Calculated properties

## CH3 adsorbed on Ir(211) precovered with 1.8 CH2CHCH2 per nm², 1.09 nm² cell
RPBE//rev-vdW-DF2 results
remark: the same calculation in rev-vdW-DF2 missed its lab check on clean surfaces
adsorption energy (negative if bound): -1.96 eV
change in adsorption energy from the clean surface (positive if weaker): 0.22 eV

## adsorbate-free W(110), C atom (bonded to H, 2 C and Zr, and to W of the surface; one of 2 alike) of intact adsorbed ZrCp(NMe2)3, surface coverage 0.88 nm⁻²
r2SCAN ΔSCF on r2SCAN+rVV10 geometries results
remark: its lab check passed, but had no case like this; partly dissociated, with a bond stretched by over 18%
core-level C 1s binding energy (from the Fermi level, calibrated to one measured line): 284.15 eV

## oxygen-doped AlP (F-43m) with a dopant concentration of 7.6×10²⁰ atoms/cm³ (3.12% of the phosphorus replaced), ordered doping, neutral 3m-symmetry centers, lattice parameters constrained to undoped r2SCAN values, excluding spin-orbit coupling
r2SCAN meta-GGA results
remark: not checked against measurements; one dopant per cell can't show mixed charge states
number of free carriers per dopant in the host's bands: 0.00

## Sb at the Σ11 (332)[1-10] symmetric tilt grain boundary in bcc Mo, one solute atom per 0.93 nm²
r2SCAN meta-GGA results
remark: only its sign was checked against measurements
Rice-Wang change in the work of separation per solute atom (negative if embrittling) (solute left where the cleavage finds it): -1.68 eV
change in the work of separation per area (solute left where the cleavage finds it): -0.29 J/m²

## tungsten(IV) sulfide (WS₂), struck W lattice atom, 2H phase, PKA bonded to 6 S atoms, 150-atom cell at 0 K, r2SCAN+rVV10 lattice constants, PKA launched ~3° off [0001] and 48° from the vector to a bonded neighbour, aimed 0.2 Å wide of the S atom 4.7 Å in front
r2SCAN molecular dynamics results
greatest kinetic energy of any other atom (after a recoil of 6.91 eV): 0.6 eV
greatest kinetic energy of any other atom (after a recoil of 11.9 eV): 1.0 eV
greatest kinetic energy of any other atom (after a recoil of 14.3 eV): 2.7 eV
greatest kinetic energy of any other atom (after a recoil of 15.7 eV): 1.3 eV
greatest kinetic energy of any other atom (after a recoil of 17.2 eV): 1.4 eV

## TaSi2 (P6222), O migration by the interstitial mechanism
PBEsol on rescaled r2SCAN geometries results
remark: not checked against measurements; reaching this path from the most stable site may cost more
migration barrier for diffusion in three dimensions (without zero-point energy): 0.61 eV
migration barrier for diffusion in three dimensions (with zero-point energy from r2SCAN): 0.60 eV

## subsurface O interstitial at the Sc-terminated ScSi(010) surface, axes c < a < b, 1.7×10¹⁴ O atoms/cm², most stable site at most 2.15 Å deep
RPBE on rescaled rev-vdW-DF2 geometries results
remark: the same calculation in rev-vdW-DF2 missed its lab check on pure metals; run without spin, though it may be magnetic
absorption energy (O taken from gaseous H2O minus H2, negative if exothermic): -0.02 eV
energy relative to O on the surface: 1.20 eV

## surface reaction SiH₃N(CH₃)₂* → SiH₂N(CH₃)₂* + H* on silicon-terminated CoSi₂(111) precovered with 1.3 iPr-amd/nm², 1.49 nm² cell, iPr-amd: N,N'-diisopropylacetamidinate
harmonic transition-state theory on rev-vdW-DF2 results
remark: this method missed its lab check on clean surfaces' barriers; it may split as it lands; may be too fast, as any rise to the separated fragments isn't counted
log10 of the forward rate constant in s⁻¹ (200 °C): 7.5
log10 of the forward rate constant in s⁻¹ (300 °C): 8.4
log10 of the forward rate constant in s⁻¹ (400 °C): 9.0

## reaction AlI3* → AlI2* + I* on Al/Sc-terminated Al3Sc(111) precovered with 2.5 (MeCp) per nm², slab cell with a surface area of 2.03 nm²
harmonic transition-state theory on r2SCAN+rVV10//rev-vdW-DF2 results
remark: the same calculation in rev-vdW-DF2 missed its lab check on clean surfaces' barriers; the surface itself rearranges; it may split as it lands; may include a further rebuilding of the surface; may be too fast, as any rise to the separated fragments isn't counted
log10 of the forward rate constant in s⁻¹ (200 °C): 11.2
log10 of the forward rate constant in s⁻¹ (300 °C): 11.3
log10 of the forward rate constant in s⁻¹ (400 °C): 11.5

## Co at the coincidence interface of Ir(111) with Ti(0001), substituting for Ir 1.2 Å from the interface plane, one solute atom per 1.02 nm², matched at 16:13 surface cells, rotated by 13.9°, Ti strained by 2.7% and 2.7%
r2SCAN meta-GGA results
remark: not checked against measurements; an idealized interface, with no sites tried inside the Ti; the interface's composition is only metastable; a lower structure may exist
segregation energy from a substitutional site in bulk Ir (negative if bound): 0.06 eV

## the aqueous cleavage of the Ge-Ge bond of Ge(GeH3)3-GeH3 (a cluster model of germanium) by HF with H3O⁺, 3 further explicit waters, etchant at 1 mol/L, its parts already together, dissociative path
ωB97M-V/SMD//B3LYP-D4 results
remark: this method missed its lab check; ωB97M-V's barriers for Ge and SiGe are far above those from measured etch rates
Gibbs energy barrier at 25 °C (largest rise from the reactants or any minimum reached first): 172.7 kJ/mol
log10 of the Eyring rate per bond in s⁻¹ (25 °C, 1 mol/L of preassociated etchant): -17.5

## gas-phase ion-pair formation e⁻ + VO(OEt)3 → VO(OEt)2⁻ + OEt⁺ (rearranged) + e⁻
ωB97M-V//ωB97X-D3(BJ) results
remark: not checked against measurements
thermochemical threshold energy at 0 K: 8.36 eV

## cubic Sc2O3 (Ia-3), interstitial Pd
DD-RSH-CAM results
distance from the Pd atom to its nearest neighbour, O (charge +4): 1.98 Å
distance from the Pd atom to its nearest neighbour, O (charge +3): 2.00 Å
distance from the Pd atom to its nearest neighbour, O (charge +2): 2.16 Å
distance from the Pd atom to its nearest neighbour, O (charge +1): 2.18 Å
distance from the Pd atom to its nearest neighbour, O (charge 0): 2.18 Å

## an extra Sb atom in amorphous W36Si14N50, relaxed from the largest voids, mean over sites
RPBE on r2SCAN geometries results
remark: not checked against measurements; a learned potential made the glass; the glass settled further at some sites
solution energy (against bulk Sb): 1.52 eV

## Al4Sb3As (P-43m), C on As's site, an ordered alloy
r2SCAN+rVV10 results
Bader charge of the C atom (defect charge 0): -2.89 e
Bader charge of the C atom (defect charge -1): -2.89 e

## dissociation of adsorbed SiH₂Cl₂ into adsorbed SiHCl₂ and H on the Cl-covered, Si-terminated NiSi₂(111) surface (8.7 Cl nm⁻²), slab cell with a surface area of 1.15 nm²
rev-vdW-DF2 results
remark: not checked against measurements; the surface itself rearranges; an adsorbed state may be short-lived
reaction energy (each species adsorbed separately): 0.94 eV

## Ta(110) with its terrace covered by 0.8 Br per nm², etch step *Ta + *Br → TaBr(g) (the Ta is an adatom, and takes Br from the terrace), 1.23 nm² slab cell
transition-state theory on RPBE//r2SCAN+rVV10 results
remark: not checked against measurements; a higher saddle may lie on the way; its electronic state is in doubt; the products lie above the transition state
log10 of the rate constant of crossing the barrier in s⁻¹ (25 °C): 5.6
log10 of the rate constant of crossing the barrier in s⁻¹ (250 °C): 8.6
log10 of the rate constant of crossing the barrier in s⁻¹ (600 °C): 10.1

## reaction Al(N(CH3)2)(iPr-amd)* → Al(N(CH3)2)* + iPr-amd* on Al/Cu-terminated θ-CuAl2(101), iPr-amd: N,N'-diisopropylacetamidinate
r2SCAN+rVV10//rev-vdW-DF2 results
remark: the same calculation in rev-vdW-DF2 missed its lab check; the saddle has no imaginary mode on a rigid slab; the surface itself rearranges; the barrier may be too low, as DFT didn't follow the whole path; DFT didn't follow the whole path
activation barrier from the adsorbed reactant: 2.13 eV

## the intermediate in the aqueous cleavage of the Ge-Ge bond of GeH2(GeH3)-GeH3 (a cluster model of germanium) by OH⁻, 6 further explicit waters, etchant at 1 mol/L, direct path with no adduct; at this point: with the bond broken and a new group on the center
ωB97M-V/SMD//B3LYP-D4 results
intrinsic atomic orbital charge on the central Ge: 0.68 e
intrinsic atomic orbital charge on the leaving Ge: -0.39 e
Ge-O Wiberg bond order (new bond): 0.71

## HfZrO4 (Pc), Ga on Hf's site next to a vacancy of O, on the O site with 2 Hf + 1 Zr neighbours at a mean 2.11 Å, net spin 0 μB at charge -1 and 1 μB at charge -2
r2SCAN meta-GGA results
remark: from an extrapolated curve; such values missed their lab check
relaxation energy (charge -2, from the geometry of charge -1): 0.71 eV
Huang Rhys factor (charge -2, from the geometry of charge -1): 26

## thermal ALD of Mo5Si3 on Si-terminated Mo5Si3(110) from Mo((CH3)3CN)2(N(CH3)2)2, then Si2Cl6, then H2, doses: 10 Pa for 2 s then 100 Pa for 10 s then 100 Pa for 10 s, with 5 s purges
a mean-field microkinetic model on RPBE//rev-vdW-DF2 (worse than guessing on published processes) results
remark: this model missed its lab check; growth from the precursor alone may be false; the model has no sink for the precursor's carbon, so any that stays limits growth; saturation is unsure, as dense layers rebuild the surface; no growth of Mo5Si3; that may be false, as this functional puts deposition too far uphill
net Mo growth per cycle (100 °C): 0.00 atoms/nm²
net Si growth per cycle (100 °C): 0.00 atoms/nm²
net Mo growth per cycle (200 °C): 0.00 atoms/nm²
net Si growth per cycle (200 °C): 0.00 atoms/nm²
net Mo growth per cycle (300 °C): 0.00 atoms/nm²
net Si growth per cycle (300 °C): 0.00 atoms/nm²

## cubic carbon (C) (Fd-3m), S_{C}–Mg_{C} center, charge +1, spin 1/2, about C3v symmetry, nucleus: Mg with 9 C at 1.82 to 2.24 Å and 1 S at 2.16 Å, part of the defect, 1.82 Å from the atom with the most spin
HSE06 hybrid DFT results
remark: the isotropic part lacks core polarization
principal ²⁵Mg hyperfine value (smallest in size): -77.2 MHz
principal ²⁵Mg hyperfine value (middle in size): -77.2 MHz
principal ²⁵Mg hyperfine value (largest in size): -77.8 MHz

## amorphous indium-gallium oxide (1:2 In:Ga), O atom (bonded to 3 In and 1 Ga; to 2 In and 1 Ga without the defect; 2.49 Å from the defect) at interstitial H (charge -1; as H on metal; nearest metals Ga at 1.7 Å, In at 2.1 Å, Ga at 2.5 Å, Ga at 3.1 Å and Ga at 3.4 Å)
LAK on r2SCAN geometries results
remark: such values missed their lab check; a learned potential made the glass; usually not the lowest form at this charge
quadrupole coupling C_Q of ¹⁷O: -0.72 MHz

## monoclinic HfO2 (P21/c), S on O's site next to interstitial Cu, in its lowest form at each charge
r2SCAN meta-GGA results
remark: not checked against measurements
lowest principal value of the elastic dipole (positive if it expands the crystal) (charge +1, Fermi level at the valence band top): 3.8 eV
middle principal value of the elastic dipole (positive if it expands the crystal) (charge +1, Fermi level at the valence band top): 10.7 eV
highest principal value of the elastic dipole (positive if it expands the crystal) (charge +1, Fermi level at the valence band top): 29.1 eV

## tetragonal germanium(IV) oxide, N_{O}–N_{O} center, charge -1, spin 1/2, about C1 symmetry, nucleus: O with 3 Ge at 1.87 to 1.93 Å, 2.68 Å from the atom with the most spin
PBEsol on HSE06 geometries results
isotropic ¹⁷O hyperfine coupling a: -4.82 MHz
axial ¹⁷O hyperfine coupling b (A∥ = a + 2b): -3.75 MHz
quadrupole coupling eQVzz/h of ¹⁷O: 7.47 MHz
net spin on the atom (in its Voronoi cell): 0.022 electrons

## one rhenium atom on an unsupported 1H-phase WSe₂ monolayer with one selenium vacancy on the upper side, at the site where it settles coming from above
r2SCAN+rVV10 results
remark: this method missed its lab check
height above the sheet's mid-plane: 1.78 Å

## In-Ga-Zn oxide (amorphous, 5:1:3 metal atomic ratio), O atom (bonded to 2 In, 1 Ga and 1 Zn; 3.33 Å from the defect) at an O vacancy (charge +2; the missing O was bonded to 3 In and 1 Zn; nearest metals Zn at 2.1 Å, In at 2.5 Å, In at 2.6 Å, In at 2.8 Å and Zn at 3.1 Å)
r2SCAN meta-GGA results
remark: not checked against measurements; a learned potential made the glass; includes a lasting rearrangement of the glass; without the cell's charged background, about 0.2 eV higher per unit of positive charge; with the core hole its sign may differ
initial-state O 1s binding-energy shift (relative to its element's mean in the defect-free film): 0.49 eV
initial-state O 1s binding-energy shift (relative to the same atom without the defect): -0.39 eV

## the reaction ZrCp2Cl2* + Al(N(CH3)2)2* → ZrCp2Cl* + Al(N(CH3)2)2Cl* on Al-terminated D023-ZrAl3(110)
harmonic transition-state theory on r2SCAN+rVV10//rev-vdW-DF2 results
remark: the same calculation in rev-vdW-DF2 missed its lab check on barriers
log10 of the forward rate constant in s⁻¹ (200 °C, per site at unit coverages): 4.9
log10 of the forward rate constant in s⁻¹ (300 °C, per site at unit coverages): 6.0
log10 of the forward rate constant in s⁻¹ (400 °C, per site at unit coverages): 6.8
log10 of the backward rate constant in s⁻¹ (300 °C, per site at unit coverages): 1.5

## electron-impact cracking of WCl₅(NiPr₂) gas to WCl₄(NiPr₂)⁺ + Cl + 2e⁻
B2GP-PLYP-D3(BJ)//ωB97X-D3(BJ) results
remark: not checked against measurements
thermochemical threshold energy at 0 K: 9.38 eV

## cubic S3 Se1 Zn4 (P-43m), point defect As_{Zn}, atomically ordered alloy
DD-RSH-CAM results
zero phonon line (hole capture at charge 0): 2.27 eV
relaxation energy (hole capture at charge 0): 0.82 eV
mean phonon energy (hole capture at charge 0): 19 meV
lower bound on the Huang Rhys factor (hole capture at charge 0): 42.3
classical barrier to nonradiative capture (hole capture at charge 0): 0.64 eV
emission peak if radiative (hole capture at charge 0): 1.45 eV

## layered hexagonal phase of AlN containing zinc at 16.7% and hafnium at 16.7% of the cation sites, constrained to stay flat, wz (0001) in-plane lattice, ε_∥ = +3%, 1 SQS, Al₃₂Zn₈Hf₈N₄₈
r2SCAN meta-GGA results
remark: not checked against measurements
lattice constant a: 3.315 Å
lattice constant c: 4.459 Å

## Si(001) 2x1 (rest of the surface covered with H), reaction Ga(CH3)2* + H* → GaCH3* + CH4(g) (elimination from an adsorbed fragment; the group's CH3 leaves with the other site's H, and its Ga atom bonds to that site) at the two atoms of one dimer (Si-Ga(CH3)2 and Si-H), A_cell = 2.36 nm²
r2SCAN+rVV10 results
remark: its k-points omit Γ, so the gap may be too wide
highest occupied level of the slab (before the step, relative to vacuum): -5.24 eV
lowest unoccupied level of the slab (before the step, relative to vacuum): -3.27 eV
highest occupied level of the slab (after the step, with any gaseous product gone, relative to vacuum): -5.02 eV